Computed values

| compound | symmetry | system | theory | result |
|---|---|---|---|---|
| LaYAl2O6 | I-42m | -1.2% uniaxial strain along [110] | SevenNet-0 (machine-learned potential) | energy relative to the unstrained cell 1.097 meV/atom; uniaxial stress, positive in tension -2.756 GPa |
| SnPbSi2Ge4 | I-4 | (001) plane strained biaxially by +2% | DFT-PBE | energy relative to the unstrained cell 5.866 meV/atom; mean in-plane stress, positive in tension 1.811 GPa |
| TiTa2W3 | P2/m | (100) plane strained biaxially by +1.2% | EAM (force field) | energy relative to the unstrained cell 6.116 meV/atom; mean in-plane stress, positive in tension 4.814 GPa |
| ordered Cd0.5Zn0.5WO4 | P2 | (100) plane strained biaxially by +0.8% | DFT-PBEsol | energy relative to the unstrained cell 0.848 meV/atom; mean in-plane stress, positive in tension 1.617 GPa |
| InGaPAs | R3m | +2.4% biaxial strain in the (0001) plane | DFT (LDA) | energy relative to the unstrained cell 11.03 meV/atom; mean in-plane stress, positive in tension 3.117 GPa |
| CdF2 | - | nanosheet, uniaxial ε = +3.2% along the shortest lattice translation | PBE+D3 | energy relative to the unstrained cell 3.649 meV/atom; uniaxial stress, positive in tension 1.155 N/m |
| TiCrN2 | P-3m1 | +1% equibiaxial strain in (0001), other strain components zero | PET-OMat-S (machine-learned potential) | energy relative to the unstrained cell 3.054 meV/atom; mean in-plane stress, positive in tension 5.217 GPa |
| SnSi2Ge3 | Imm2 | (001) plane strained biaxially by +2.4% | DFT-PBE | energy relative to the unstrained cell 9.720 meV/atom; mean in-plane stress, positive in tension 2.532 GPa |
| NaAg4Sb2 | R-3m | uniaxial strain ε = +1.5% along [1-100] | PET-OMat-S (machine-learned potential) | energy relative to the unstrained cell 0.431 meV/atom; uniaxial stress, positive in tension 0.416 GPa |
| ilmenite-type AgBiO3 | - | uniaxial strain ε = +1.2% along [0001] | PET-OMat-S (machine-learned potential) | energy relative to the unstrained cell 0.388 meV/atom; uniaxial stress, positive in tension 0.664 GPa |
| ZrSnS2Se2 | - | nanosheet, uniaxial ε = +1% along the shortest lattice translation | PET-OMat-S (machine-learned potential) | energy relative to the unstrained cell 0.713 meV/atom; uniaxial stress, positive in tension 0.553 N/m |
| CdAgCu | Imma | (010) plane strained biaxially by -2% | MACE-MPA-0 (machine-learned potential) | energy relative to the unstrained cell 4.213 meV/atom; mean in-plane stress, positive in tension -1.889 GPa |
| PdNi2ZnSb4 | P2/m | (100) plane strained biaxially by +1.5% | MACE-MPA-0 (machine-learned potential) | energy relative to the unstrained cell 4.157 meV/atom; mean in-plane stress, positive in tension 2.200 GPa |
| rutile (TiO2) | - | strained +4.5% in shear between [001] and [100] | Buckingham (force field) | energy relative to the unstrained cell 7.853 meV/atom; shear stress 5.514 GPa |
| TiSiC2 | Cm | (001) plane strained biaxially by +1.6% | PET-OMat-S (machine-learned potential) | energy relative to the unstrained cell 5.979 meV/atom; mean in-plane stress, positive in tension 4.960 GPa |
| GaAl5As6 | Pmm2 | (001) plane strained biaxially by -1.5% | GFN1-xTB (tight binding) | energy relative to the unstrained cell 2.593 meV/atom; mean in-plane stress, positive in tension -1.285 GPa |